First-principles data

With HSE06, we obtain for Ir2SiS3 in P21 a volume of 15.2 Å³/atom.

With PBEsol, we obtain for cubic IrBe₂Al in Fm-3m, cubic a volume of 10.9 Å³/atom.

Calculations on monoclinic HgTe₆ in C2, monoclinic with r2SCAN+rVV10 yield a volume of 33.5 Å³/atom.

With r2SCAN, we obtain for orthorhombic LaV₂B₆ in Immm, orthorhombic a volume of 10.0 Å³/atom.

Calculations on rhombohedral Ca₂TeIBr in R3m, rhombohedral with r2SCAN+rVV10 yield a volume of 34.6 Å³/atom.

With r2SCAN, we obtain for rhombohedral RaSnF₆ in R-3, rhombohedral a volume of 15.4 Å³/atom.

Calculations on rhombohedral TlBa₆Zr₆TaO₂₁ in R-3, rhombohedral with r2SCAN yield a volume of 14.7 Å³/atom.

Calculations on orthorhombic Sr₂LaO₃ in Immm, orthorhombic with r2SCAN+rVV10 yield a volume of 16.9 Å³/atom.